Computed values

Crystal  Symmetry  Case  measured  Theory  Calculated VBM–CBM gap [eV]
tetragonal InGa₂AlAs₄  No. 82  -  -  GGA-PBEsol  0.5
hexagonal LiGaSi  No. 194  -  -  GGA-PBEsol  0.0
2H-SiC  No. 186  +1% uniaxial strain parallel to [11-20]  unstrained SiC (2H, P63mc): band gap 3.33 eV (indirect)  HSE06  3.2
Cs2RbI3  P-3m1  on the lattice of Cs2RbBr3  -  HSE06  5.2
orthorhombic Cu₂CdSiSe₄  No. 31  -  -  SCAN0  2.4
hexagonal Ni₂Ge  No. 194  ε_biax = -1% in the (0001) plane  -  HSE06  0.0
L10 NbIr  -  -1% uniaxial strain parallel to [100]  unstrained NbIr (phase not stated): band gap 0 eV (a metal, no gap)  HSE06  0.0
trigonal W₂S₃Te  No. 156  -2% uniaxial strain parallel to [11-20]  -  TASK  0.7
rhombohedral NaZr₂PTe₂  No. 166  -  -  HSE06  0.0
V3Zn6Al2Ga  C2/m  at 4 GPa  -  r²SCAN  0.0
CaMgTl2Br5Cl  P1  -  -  GW (G0W0 from PBEsol)  5.4
Ti4GeC2S  P-6m2  -  -  GGA-PBEsol  0.0